{"compound": "gas-phase dissociative electron attachment e⁻ + NbCl4(NHMe) → NbCl4 + NHMe⁻", "method": "B2GP-PLYP-D3(BJ)//ωB97X-D3(BJ)", "remark": "not checked against measurements", "thermodynamic threshold (T = 0 K) [eV]": 2.45}